compound & space group & functional & result \\
\hline
CuPO$_{4}$ & C2/c & hybrid DFT (HSE06) & computed least direct gap 2.24 eV; computed band gap with spin-orbit coupling 2.24 eV \\
Cs$_{5}$PTe & P4/mmm & hybrid DFT (HSE06) & computed least direct gap 1.24 eV; computed band gap with spin-orbit coupling 0.76 eV; computed least direct gap with spin-orbit coupling 1.23 eV \\
Ag$_{3}$PtF$_{7}$ & Cm & hybrid DFT (HSE06) & computed least direct gap 3.00 eV; computed band gap with spin-orbit coupling 2.73 eV; computed least direct gap with spin-orbit coupling 2.94 eV \\
Ca$_{2}$HfWO$_{6}$ & P2$_{1}$/c & hybrid DFT (HSE06) & computed least direct gap 1.59 eV \\
Ba3Ta6Si4O26 & P-62m & GW (G₀W₀@r2SCAN) & computed least direct gap 5.20 eV; quasiparticle weight at valence top 0.76; quasiparticle weight at conduction bottom 0.81; computed band gap with spin-orbit coupling 5.17 eV; computed least direct gap with spin-orbit coupling 5.17 eV \\
KBi$_{3}$O$_{4}$Br$_{2}$ & Amm2 & DFT (r2SCAN) & computed least direct gap 3.04 eV; computed band gap with spin-orbit coupling 2.31 eV \\
monoclinic Rb3Ba2US6 & #12 & hybrid DFT (HSE06) & computed least direct gap 2.78 eV \\
Bi$_{3}$NbO$_{7}$ & P$\bar{1}$ & GW (G₀W₀@r2SCAN) & computed least direct gap 3.96 eV; quasiparticle weight at valence top 0.76; quasiparticle weight at conduction bottom 0.79; computed band gap with spin-orbit coupling 3.38 eV; computed least direct gap with spin-orbit coupling 3.63 eV \\